DFT results

Si-III, uniaxial strain ∥ [111]: +2.4%
functional: DFT (LDA)
elastic strain energy: 4.929 meV/atom
σ (uniaxial, tension positive): 3.674 GPa

CdZn3Se4 (R3m, rhombohedral), biaxially strained by +2.4% in the (11-20) plane
functional: BLYP
elastic strain energy: 8.547 meV/atom
avg. in-plane stress (+ = tension): 2.161 GPa

W3MoS4O4 (Pm, monoclinic), uniaxial strain ∥ [100]: -2%
functional: BEEF-vdW
elastic strain energy: 5.841 meV/atom
σ (uniaxial, tension positive): -5.791 GPa

MgPb2Se3 (P-3m1, trigonal), (0001)-plane biaxial strain: +2.4%, cell clamped out of plane
functional: PET-OMat-S (machine-learned potential)
elastic strain energy: 9.697 meV/atom
avg. in-plane stress (+ = tension): 2.296 GPa